Within HSE06 hybrid DFT, a neutral Zn vacancy (site 5 of 6) in Zn2STe (space group Cm) (36-atom cell, from the pure elements) (remark: doubtful: it includes the strain energy of another functional's geometry) is found to have an E_f of 3.75 eV. a monoclinic NaSO2(001) slab (space group #13) (film thickness 5.8 Å) was studied in r2SCAN meta-GGA, where its E_vac − E_CBM equals 1.60 eV. Mg2Sc6C (space group Fm-3m) was studied in HSEsol, where its N(E) within ~0.4 eV of EF equals 0.686 states/eV per atom. Within HSE06 hybrid DFT, Ti2PtSiGe (space group Pmc21) is found to have a bulk modulus K of 177 GPa.